Simulation summary

[r2SCAN+rVV10] Gd-substituted m-phase Hf0.5Zr0.5O2 (P21/c) with a Gd cation fraction of 12.5% and a compensating O-vacancy fraction of 3.12%, epitaxially strained to the (001) plane of the polar phase at -2% biaxial strain, in its own lowest-energy orientation, single Hf14Zr14Gd4O62 SQS: mean Born charge of gadolinium = 4.01 e, mean Born charge of hafnium = 5.14 e, mean Born charge of zirconium = 5.20 e, mean Born charge of oxygen = -2.59 e
[r2SCAN+rVV10] polar Pca2₁ phase of ZrO2 with 6.25 cat.% Gd and compensating vacancies on 1.56% of O sites, (001) film, -2% biaxial strain, one Zr30Gd2O63 SQS: mean Born charge of gadolinium = 4.08 e, mean Born charge of zirconium = 5.36 e, mean Born charge of oxygen = -2.68 e
[r2SCAN+rVV10] polar orthorhombic (Pca21) HfO2 with Gd on 12.5% of the cation sites and compensating vacancies on 3.12% of the O sites, (111) film at -2% biaxial strain, one quasi-random Hf28Gd4O62 cell: mean Born charge of gadolinium = 4.00 e, mean Born charge of hafnium = 5.14 e, mean Born charge of oxygen = -2.58 e
[r2SCAN+rVV10] polar Pca2₁ phase of HfO2 with 6.25 cat.% Gd and compensating vacancies on 1.56% of O sites, (111) film, 0% biaxial strain, one Hf30Gd2O63 SQS: mean Born charge of gadolinium = 4.02 e, mean Born charge of hafnium = 5.17 e, mean Born charge of oxygen = -2.59 e
[r2SCAN+rVV10] Gd,Sc-codoped t-Hf0.5Zr0.5O2 (P42/nmc) with 6.25% Gd and 6.25% Sc on the cation sublattice and 3.12% of O sites vacant for charge compensation, cell and ions relaxed to zero stress, single Hf14Zr14Gd2Sc2O62 SQS cell (remark: the tetragonal cell is distorted, and is tetragonal only on average): mean Born charge of gadolinium = 4.02 e, mean Born charge of hafnium = 5.22 e, mean Born charge of zirconium = 5.35 e, mean Born charge of scandium = 3.95 e, mean Born charge of oxygen = -2.64 e